DFT results

compound; symmetry; method; remark; calculated gap between filled and empty bands at the mesh's k-points, which can be wider than the band gap (0 if under 0.1 eV) [eV]
CuFeF4; Pbcn; PBE+U; -; 0.27
LiNaO7V3; Fmmm, orthorhombic; r²SCAN; -; 0.39
Er3Gd2PSn2; Amm2, orthorhombic; PBE+U; 4f levels left out; 0.00
NaCr3O6; Cc; PBE+U; -; 0.88
BaCoPb3Sr; Fddd, orthorhombic; GGA-PBE; -; 0.00
MnNa3O6V2; P-1, triclinic; PBE+U; -; 0.90
NiO8Tl2V3; R-3m, rhombohedral; r²SCAN; -; 0.00
Gd2Mn2O7; Fd-3m; PBE+U; -; 0.81